DFT results

| Crystal | Symmetry | Case | Method | Remark | Result |
|---|---|---|---|---|---|
| orthorhombic Al2 Ir3 Rh3 | Pmmm | - | DFT-HSE06 | - | cell volume per atom 13.7 Å³/atom |
| trigonal Ag3 Co5 | P3m1 | - | DFT-PBEsol | - | bulk modulus 170 GPa |
| Pb2CdTe3 | Immm | (001) surface, 6.6 Å film | DFT-HSE06 | - | E_vac − E_VBM 4.39 eV |
| KBaVF6 | P3m1 | neutral Cu interstitial, 27-atom cell, from the pure elements | DFT (LDA) | doubtful: it includes the strain energy of another functional's geometry | defect formation enthalpy ΔH_f 3.21 eV |
| Pd6InSb | P-6m2 | neutral N interstitial, 24-atom cell | BLYP | - | DOS near E_F (about ±0.4 eV) 0.428 states/eV per atom |
| tetragonal S4 V5 | I4/m | - | HISS | - | DOS near E_F (about ±0.4 eV) 0.316 states/eV per atom |
| K2BaCuN6O12 | Fmmm | neutral K vacancy, 44-atom cell | DFT-PBEsol | - | DOS near E_F (about ±0.4 eV) 0.156 states/eV per atom; spin polarization near E_F -13.89 %; total spin magnetic moment of the cell 2.994 Bohr magnetons; largest atomic spin magnetic moment 0.585 Bohr magnetons |
| orthorhombic Cr1 In1 S3 | Cmc21 | - | PBEsol+SOC | - | magnetization M 0.60 μB/atom |
| tetragonal Ag2 In1 Mg2 | P4/mbm | (100) slab, d_slab = 7.5 Å | DFT-HSE06 | doubtful: it includes the strain energy of another functional's geometry | γ_surf 0.83 J/m^2 |
| hexagonal Mg1 Ni3 | P63/mmc | - | PBEsol+SOC | - | calculated VBM–CBM gap 0.00 eV |
| trigonal Ga6 La1 Y2 | P-31m | Sn_{Ga} defect, on 1 of 18 sublattice sites | SG4 | - | DOS near E_F (about ±0.4 eV) 0.441 states/eV per atom |
| Hf6VZn5 | Cmmm | (010) surface, 6.9 Å film | DFT-PBEsol | - | workfunction 4.34 eV |
| hexagonal Lu1 N2 Nb1 | P63/mmc | V_{Lu}^{0} defect, 32-atom simulation cell, with respect to the elemental phases | DFT-PBEsol | - | defect formation enthalpy ΔH_f 4.82 eV |
| monoclinic Pb1 S6 Sn1 Sr4 | C2 | - | SCAN+rVV10 | - | median energy of optical transitions 4.808 eV |
| Sb1 Sc1 Se2 Te1 | - | nanosheet | HSEsol | - | calculated largest energy gap near the Fermi level 1.481 eV; calculated highest occupied to lowest unoccupied eigenvalue gap 1.481 eV |
| Ga2TeSe | P-6m2 | - | r2SCAN+D3(BJ) | - | lattice constant a 3.922 angstrom; c lattice constant 16.48 angstrom |